Computed values

At the r2SCAN+rVV10 level, Cs5S2F [C2/c] shows a G of 6.7 GPa, a Young's modulus of 17.7 GPa, a Poisson's ratio (μ) of 0.33, a volumetric mass density of 4.24 g/cm³, an inverse volume compressibility of 15.3 GPa and a universal anisotropy index A^U of 2.0.
At the r2SCAN level, LaCo6Si4 [P-6m2] shows a ΔE_f of -0.43 eV atom⁻¹.
At the r2SCAN level, La2YSc [Pmmm] shows an elastic modulus c11 of 61.1 GPa, an elastic modulus c12 of 31.1 GPa, an elastic modulus c13 of 7.3 GPa, an elastic modulus c22 of 43.8 GPa, an elastic modulus c23 of 31.8 GPa and an elastic modulus c33 of 59.6 GPa.
At the r2SCAN level, HfRhZn3 [P2_1/m] shows an average volume of hafnium atoms by Bader partitioning of 14.8 Å³, an average volume of rhodium atoms by Bader partitioning of 19.7 Å³ and an average volume of zinc atoms by Bader partitioning of 14.2 Å³.